Calculated properties

DFT-r2SCAN run on amorphous In-Ga oxide (In:Ga = 2:1), Ga atom (with a share of the trapped electrons; neighbours O at 1.90, 1.97 and 1.97 Å; nearest metal In at 3.06 Å; 1.5 Å from the defect) at an O vacancy (charge 0; the missing O was bonded to 2 In and 1 Ga; nearest metals Ga at 1.5 Å, In at 1.9 Å, In at 2.4 Å, In at 3.2 Å and Ga at 3.3 Å) (remark: such values missed their lab check; a learned potential made the glass) finished: quadrupole coupling C_Q of ⁷¹Ga = 26.9 MHz, field-gradient asymmetry η = 0.08
DFT-HSE06 run on HfSiO4 (I41/amd), P on Si's site next to Ti on Hf's site, in its lowest form at each charge (remark: the supercell may bias an open shell's anisotropy; not checked against measurements) finished: transition level above the valence band top at a hydrostatic volume change of -1.5% (0/-1) = 6.033 eV, transition level above the valence band top at a hydrostatic volume change of +1.5% (0/-1) = 5.735 eV, transition level above the valence band top at -2% biaxial strain in the (001) plane (0/-1) = 6.203 eV, transition level above the valence band top at +2% biaxial strain in the (001) plane (0/-1) = 5.550 eV, transition level above the valence band top at -1% strain under uniaxial stress along [100] in the most favourable orientation (0/-1) = 5.970 eV, transition level above the valence band top at +1% strain under uniaxial stress along [100] in the most favourable orientation (0/-1) = 5.814 eV
DFT-HSE06 run on N_O + F near the interface of amorphous Al2O3 on amorphous InGaZnO4, 0.2 Å into the amorphous InGaZnO4 from interface 1 (remark: one site in one model; its depth differs with its charge) finished: net spin moment (charge state +5) = 1 μB, largest Hirshfeld spin of one atom, on N (charge state +5) = 0.42 μB
optB86b-vdW run on 4-layer stack of H-MoTe2 in AbA CaC AcA CbC stacking, sites lettered from the bottom, anions in capitals (remark: not checked against measurements; sensitive to the choice of valence shells) finished: interlayer binding energy (per interface) = 25.29 meV/Å²
r2SCAN+rVV10 run on otherwise H-covered Si(001)-2×1, band of the bend of GeH bonded to three Si (2 modes per cell) at the reacting site before the step Br* + H* → HBr(g) (at neighbouring atoms of two dimers in one row (Ge-Br and Ge-H)), 2.4 nm² cell finished: harmonic wavenumber (intensity-weighted mean) = 561 cm-1, harmonic wavenumber with D in place of H = 400 cm-1
binary-encounter-Bethe (BEB) theory on G0W0 levels//ωB97X-D3(BJ) run on gaseous SeH(OEt), name: ethoxohydridoselenium (remark: not checked against measurements) finished: electron energy at the peak of the ionization cross section = 72 eV
rev-vdW-DF2 run on SiI2OH_ads → SiIOH_ads + I_ads on silicon-terminated Mo5Si3(110) (remark: not checked against measurements) finished: reaction energy (each species adsorbed separately) = -0.88 eV
DFT-r2SCAN run on rutile-phase GeO2 (space group P42/mnm) with 4.17% of the Ge atoms replaced by Nb (1.5×10²¹ cm⁻³), periodic array of neutral dopants, at the undoped r2SCAN lattice, no spin-orbit coupling (remark: not checked against measurements; one dopant per cell can't show mixed charge states) finished: number of free carriers per dopant in the host's bands = 0.00
PBEsol ΔSCF on r2SCAN+rVV10 geometries run on (2×2) phase of fcc-site O on Ir(111) at 1/4 ML coverage, C atom (in C6H19N3Si; bonded to 3 H and N; one of 6 alike) of reacted SiH(NMe2)3 (rearranged), coverage 0.98 per nm² (remark: not checked against measurements; other products may be lower) finished: core-level C 1s binding-energy shift (relative to C bonded to 3 H and N in gaseous SiH(NMe2)3, after adding the adsorbate-free surface's work function) = 0.15 eV
r2SCAN on HSE06 geometries run on rutile titanium dioxide (#136), Al_Ti-F_O, charge +1, spin 1/2, about C1 symmetry, nucleus: O with 2 Ti at 1.90 to 1.99 Å and 1 Al at 1.92 Å, 2.67 Å from the atom with the most spin (remark: in a test radical the isotropic part was over 25% off the all-electron value) finished: isotropic ¹⁷O hyperfine coupling a = -6.85 MHz, axial ¹⁷O hyperfine coupling b (A∥ = a + 2b) = -5.59 MHz
rev-vdW-DF2 run on elementary step MoO2Cl2* → MoOCl2* + O* on tetragonal MoSi2(112) (Si termination) with CH3 pre-adsorbed at 6.5 per nm², 1.24 nm² cell (remark: the layer has a lower arrangement that the search missed; the surface itself rearranges; the layer rearranges into a higher form than its reference, and a lower one may exist; may include a further rebuilding of the surface) finished: Mo-O distance in the transition state (breaking bond) = 2.69 Å, magnitude of the transition state's imaginary frequency (rigid slab) = 186 cm-1, net Bader charge on the adsorbate in the transition state = -3.24 e, zero-point correction to the forward barrier = -0.02 eV
DFT-HSE06 run on wurtzite GaN (P63mc), As on N's site next to a vacancy of N, net spin 1 μB at charge +2 and 0 μB at charge +1 (remark: one charge is never the lowest (negative U); such values missed their lab check) finished: emission width at 0 K (electron capture at charge +2) = 0.40 eV
transition-state theory on ωB97M-V//r2SCAN+rVV10 run on (01-12) surface of InF3, ligand transfer F* + SiCl4 → Cl* + SiFCl3, which hands Cl to a top In atom (originally bonded to 6 F; already with 2 Cl in place of as many F), 1.17 nm² cell (remark: r2SCAN+rVV10 missed its lab check on barriers; a higher saddle may lie on the way; the saddle covers only a later part of the step) finished: log10 of the rate of crossing the barrier in s⁻¹ (from the gas at 1 Torr, per free site, 150 °C) = -10.2, log10 of the rate of crossing the barrier in s⁻¹ (from the gas at 1 Torr, per free site, 250 °C) = -8.0, log10 of the rate of crossing the barrier in s⁻¹ (from the gas at 1 Torr, per free site, 350 °C) = -6.5, log10 of the rate constant of crossing the barrier in s⁻¹ (from the adsorbed state, 150 °C) = -3.4, log10 of the rate constant of crossing the barrier in s⁻¹ (from the adsorbed state, 250 °C) = -0.3, log10 of the rate constant of crossing the barrier in s⁻¹ (from the adsorbed state, 350 °C) = 1.8
DFT-r2SCAN run on La atom dissolved interstitially in amorphous Ta50Si20N30, relaxed from the largest voids, mean over sites (remark: not checked against measurements; a learned potential made the glass; an estimate, as the glass settled further at some sites) finished: solution energy (against bulk La) = 0.88 eV
r2SCAN+rVV10 run on perovskite BaTiO3 with 1 Na for Ba and 1 Ta for Ti in 8 formula units, one quasi-random cell, stress-free, space group Cm (remark: not checked against measurements) finished: mean bond length of Ba = 2.825 Å, shortest bond of Ba = 2.737 Å, effective coordination number of Ba = 11.9, largest displacement of Ba from its ideal site = 0.12 Å, mean bond length of Na = 2.777 Å, shortest bond of Na = 2.607 Å
HSE06 on r2SCAN geometries run on amorphous In-Zn oxide (In:Zn = 1:3), O atom (bonded to 1 In and 3 Zn; to 1 In and 2 Zn without the defect; 2.85 Å from the defect) at an O vacancy (charge +2; the missing O was bonded to 4 Zn; nearest metals Zn at 2.2 Å, Zn at 2.4 Å, Zn at 2.5 Å, Zn at 2.8 Å and Zn at 3.5 Å) (remark: such values missed their lab check; a learned potential made the glass) finished: quadrupole coupling C_Q of ¹⁷O = 4.69 MHz
LAK on r2SCAN geometries run on amorphous In2O3, In atom (bonded to 5 O at 2.03 to 2.20 Å), defect-free, quenched sample 7 (remark: such values missed their lab check, which had only other elements; a learned potential made the glass) finished: quadrupole coupling C_Q of ¹¹⁵In = 258 MHz
r2SCAN-D4/SMD//B3LYP-D4 run on aqueous-phase Si–H scission by NH2O⁻ in the Si(SiH3)F2-H cluster model of Si, 3 further explicit waters, etchant at 1 mol/L, associative path (remark: this method missed its lab check) finished: Gibbs energy barrier at 25 °C (largest rise from the reactants or any minimum reached first, even off the path) = 40.1 kJ/mol, log10 of the Eyring rate per bond in s⁻¹ (25 °C, 1 mol/L of etchant) = 5.8
r2SCAN+rVV10 run on hydroxylated Y2O3 (bixbyite) (111), 3.1 bridging OH/nm^2, reaction O-H* + InMe3 → O-InMe2* + CH4 (first ligand exchange), 1.94 nm² cell finished: zero-point correction to the activation barrier (from the adsorbed state) = -0.13 eV, zero-point correction to the transition-state energy (relative to the separated reactants) = -0.11 eV, zero-point correction to the adsorption energy before reaction = 0.01 eV, zero-point correction to the reaction energy (from the separated reactants to the separated products) = -0.03 eV
harmonic transition-state theory on r2SCAN+rVV10//rev-vdW-DF2 run on Si2H6* → SiH3SiH2* + H* on Ni/Si-terminated NiSi(111) with 0.6 iPr-dad per nm², 1.54 nm² cell, iPr-dad: 1,4-diisopropyl-1,4-diazabutadiene (remark: the same calculation in rev-vdW-DF2 missed its lab check on clean surfaces' barriers; an adsorbed state may be short-lived) finished: log10 of the forward rate constant in s⁻¹ (200 °C) = 12.9, log10 of the forward rate constant in s⁻¹ (300 °C) = 13.0, log10 of the forward rate constant in s⁻¹ (400 °C) = 13.0
HSE06 on r2SCAN geometries run on amorphous gallium zinc oxide with an atomic Ga:Zn ratio of 5:1, Ga atom (bonded to 4 O; 3.56 Å from the defect) at an O vacancy (charge +2; the missing O was bonded to 2 Ga and 1 Zn; nearest metals Ga at 1.6 Å, Ga at 2.4 Å, Zn at 2.8 Å, Ga at 3.4 Å and Ga at 3.6 Å) (remark: such values missed their lab check; a learned potential made the glass) finished: quadrupole coupling C_Q of ⁷¹Ga = 20.2 MHz
optB88-vdW//rev-vdW-DF2 run on reaction Hf(CH3O)(MeCp)2(CH3)* → Hf(CH3O)(MeCp)2(CH2)* + H* on Si-terminated HfSi(210) (axes b < c < a) (remark: the same calculation in rev-vdW-DF2 missed its lab check) finished: activation barrier from the adsorbed reactant = 1.38 eV, energy of the transition state relative to the gas-phase reactant = -0.67 eV
transition-state theory with Eckart tunneling on ωB97M-V//ωB97X-D3(BJ) run on the gas-phase ligand exchange SnCl4 + Ga(CH3)3 → Sn(CH3)Cl3 + Ga(CH3)2Cl (remark: not checked against measurements) finished: log10 of the reaction probability per collision (100 °C, high-pressure limit) = -8.1, log10 of the reaction probability per collision (200 °C, high-pressure limit) = -7.6, log10 of the reaction probability per collision (300 °C, high-pressure limit) = -7.2, log10 of the reaction probability per collision (400 °C, high-pressure limit) = -6.8
optB88-vdW//rev-vdW-DF2 run on reaction Ru(dmpd)2* → Ru(dmpd)* + dmpd* on Ru(10-11), dmpd: 2,4-dimethylpentadienyl (remark: the same calculation in rev-vdW-DF2 missed its lab check; the path may rise further; only an estimate, as no saddle converged) finished: activation barrier from the adsorbed reactant = 0.23 eV, energy of the transition state relative to the gas-phase reactant = -1.58 eV
r2SCAN ΔSCF on r2SCAN+rVV10 geometries run on bare β-Si3N4(0001), C atom (bonded to H and 2 C) of intact adsorbed Pt(MeCp)Me3, coverage 0.67 per nm² (remark: its lab check passed, but had no case like this; the surface is metastable, as it has a lower form; partly dissociated, with a bond stretched by over 18%; at best metastable, as a reacted form is lower) finished: core-level C 1s binding energy (from the vacuum level of the adsorbate-free surface, calibrated to one measured line) = 289.98 eV
HSE06-D3(BJ)//r2SCAN+rVV10 run on (110) surface of ZnF2, reaction Zn(N2H4)* + 2 F* → Zn vacancy + ZnF2(N2H4)(g) at a top Zn atom (originally bonded to 5 F), 1.65 nm² cell (remark: not checked against measurements) finished: desorption energy of the etch product = 4.67 eV
HSE06 on r2SCAN geometries run on heavily phosphorus-doped ZnO (P63mc, 6.25% of the zinc replaced, 2.6×10²¹ dopant atoms/cm³), periodic array of neutral dopants, at the undoped r2SCAN lattice, site symmetry m, no spin-orbit coupling (remark: not checked against measurements; the valence band edge is ill-defined) finished: calculated mean energy of the P p level in the gap (above the valence band edge) = 0.36 eV, calculated bottom of the P p level in the gap (above the valence band edge) = 0.25 eV, calculated top of the P p level in the gap (above the valence band edge) = 0.43 eV, filling of the P p level in the gap = 100 %, share on P of the P p level in the gap = 30 %
r2SCAN+rVV10 run on amorphous La2Si2O7, reaction Si-O + H2S → Si-SH + H-O of one molecule with one Si-O bond, at one 1.61 Å bond picked for a low transition state, with the attacked Si bonded to 4 O, and the leaving O to 1 Si and 2 La at angles of 99° and 109° to the bond, at the transition state (remark: a learned potential made the glass; other bonds change too; the attacked bond doesn't fully break) finished: Bader charge of the attacked Si = 3.21 e, Bader charge of the leaving O = -1.47 e, Bader charge of the molecule's S = -0.45 e, Bader charge of the transferred H = 0.40 e
DFT-r2SCAN run on hydrogen interstitial defect in amorphous Ga-Sn-Zn oxide of metal composition Ga:Sn:Zn = 1:2:4, charge +1, as a hydroxyl whose O is bonded to Zn at 2.08 Å, Sn at 2.17 Å, Zn at 2.20 Å, with the next O 2.15 Å from H (remark: a learned potential made the glass; this method's wavenumbers just missed their lab check) finished: harmonic O-H stretch wavenumber = 3644 cm-1, O-H bond length = 0.972 Å, Bader charge of H = 0.58 e
DFT-HSE06 run on tetragonal germanium dioxide, Tc_Ge, charge 0, spin 3/2, about D2h symmetry, nucleus: Tc with 6 O at 1.97 to 1.98 Å, part of the defect and with the most spin (remark: not checked against measurements) finished: quadrupole coupling eQVzz/h of ⁹⁹Tc = -16.1 MHz, field-gradient asymmetry η = 0.61
HSE06 on r2SCAN geometries run on amorphous In-Ga-Zn oxide (In:Ga:Zn = 5:1:6), O atom (bonded to 3 In and 1 Zn; 3.37 Å from the defect) at interstitial H (charge -1; as a hydroxyl; nearest metals Zn at 2.3 Å, Zn at 2.6 Å, In at 2.7 Å, In at 2.9 Å and In at 2.9 Å) (remark: such values missed their lab check; a learned potential made the glass; it may ionize in a larger cell; metals trap two of the electrons, and in HSE06 such forms are almost never as stable as charge +1; includes a lasting rearrangement of the glass) finished: quadrupole coupling C_Q of ¹⁷O = 3.35 MHz
PBEsol with a finer k-mesh on r2SCAN+rVV10 geometries run on short-circuited TiN(111)/Hf0.5Zr0.5O2(001)/TiN(111) capacitor with a polar Pca2_1 film and Ti-terminated electrodes, 8 cation planes thick, ordered alloy, rock-salt TiN strained to fit the film, abrupt single-domain model, polarization counted from cubic fluorite, with Zr in place of all the outermost cations at its top interface, at the top electrode (remark: the same calculation in r2SCAN+rVV10 missed its lab check; electrons in the film probably pin an interface's barrier; includes any change in the interface's bonding) finished: change in the electron barrier on polarization switching (pointing away from the electrode minus toward it) = 0.52 eV